Compound	Symmetry	Case	Functional	Mean electron mass [electron masses]	observed
monoclinic Pb₅HgSTe₅	Cm, no. 8	-	GGA-PBEsol	0.30	-
NaCuO	I4/mmm	+2% biaxial strain in the (001) plane, other dimensions held	GGA-PBEsol	0.59	-
monoclinic BiAl₃O₆	Cm, no. 8	-	GGA-PBEsol	1.19	-
NaInTe2	I4/mcm	-	GLLB-SC	0.26	-
orthorhombic ScInN₂	Pmm2, no. 25	-1.5% (001) biaxial strain	GGA-PBE	0.41	-
4H-silicon carbide	-	-	GGA-PBEsol	0.35	electron mass = 0.36 m_e (4H, conductivity)
tetragonal Pb₂TiSnO₆	P4mm, no. 99	(110)-plane biaxial strain: +3.6%, cell clamped out of plane	GGA-PBE	0.47	-
tetragonal Ga₂S₂Te	I4₁md, no. 109	-	GGA-PBEsol	0.38	-
InAl2P2As	P3m1	+2.25% shear strain between [1-100] and [11-20]	GGA-PBE	0.36	-
orthorhombic InGa₃P₂As₂	Pmm2, no. 25	+0.5% (001) biaxial strain	GLLB-SC	0.07	-
Hf3ZrS8	C2/m	+3% uniaxial strain along [001]	GLLB-SC	0.64	-
trigonal CdMg₃S₃Te	P3m1, no. 156	-1% (0001) biaxial strain	r²SCAN	0.25	-